Computed values

hybrid DFT (HSE06) run on Na4TiSnO6 (C2) (remark: doubtful: it includes the strain energy of another functional's geometry) finished: energy of mixing ΔE_mix (reference states: Na2TiO3 and Na2SnO3, both in space group C2/c) = 21.95 meV/atom